First-principles data

Within DFT-PBEsol, the LiCrPBr (11-20) surface (P3m1) (7.0 Å thick film) is found to have a largest atomic spin magnetic moment of 3.393 μB.
Within hybrid DFT (HSE06), neutral bismuth on the vanadium site in orthorhombic BiVO4 (periodic cell with 48 atoms) is found to have a calculated width of the largest electronic gap close to E_F of 3.043 eV and a calculated energy separation between the highest filled and lowest empty states of 3.043 eV.
A sheet of ZrSnS4 was studied in RPBE, where its EA equals 6.16 eV.
YHfNi4 (F-43m) was studied in SevenNet-0 (machine-learned potential), where its polycrystalline transverse sound velocity equals 1.968 km s⁻¹ and its Debye temperature from elastic constants equals 271.7 K.
Within DFT (r2SCAN), W3CrMo2N6 (R3) is found to have an average volume per atom of 9.7 Å3/atom.
Within HSE06@PBE, the SnGe2SeTe2 (010) surface (Cm) (4.2 Å thick film) is found to have an EA of 3.78 eV.
Within DFT-PBEsol, SnSi3C4 (P3m1) (biaxially strained by -1.5% in the ordered crystal's own (0001) plane) is found to have a unit-cell parameter a of 3.147 Å and a unit-cell edge length c of 10.59 Å.
Within DFT (LDA), the GaAlInN3 (11-20) surface (P3m1) (9.1 Å thick film) (remark: doubtful: it includes the strain energy of another functional's geometry) is found to have a surface formation energy of 1.66 J m⁻².
A two-dimensional crystal of ZrSnSeS3 was studied in DFT-PBEsol (remark: doubtful: it includes the strain energy of another functional's geometry), where its enthalpy of mixing from the two-dimensional end members ZrSnSe4 and ZrSnS4 of the same structure type equals -0.583 meV/atom.
A neutral Hf-on-Si antisite (site 2 of 2) in HfZrSi2O8 (I-4m2) (36-atom cell, from the pure elements) was studied in DFT-PBE (remark: doubtful), where its E_f equals 1.16 eV.
A neutral tellurium-site vacancy (next to 1 Bi and 2 Sb) in a sheet of BiSbSeTe2 (periodic cell with 20 atoms) was studied in DFT-PBE (remark: doubtful), where its E_vac − E_VBM equals 4.77 eV.
Within DFT-PBEsol, a neutral lutetium-site vacancy in xenotime-type LuPO4 (periodic cell with 36 atoms) is found to have a mean radial shift ⟨Δr⟩ of the defect's first neighbours (negative if inward) of 0.072 Å and a largest host-atom relaxation distance of 0.092 Å.
Within DFT (r2SCAN), the SnGeSSe (11-20) surface (R3m) (6.0 Å thick film) is found to have an EA of 4.14 eV.
Mg3Zn2O5 (C2/m) was studied in DFT (LDA), where its electron effective mass m* equals 0.29 m₀.
Within DFT-PBE, the InAlP2 (11-20) surface (P3m1) (8.0 Å thick film) is found to have an E_vac − E_VBM of 5.58 eV.
Within LDA+U, BaCaZrTiO6 (F-43m) is found to have an average volume per atom of 12.8 Å3/atom.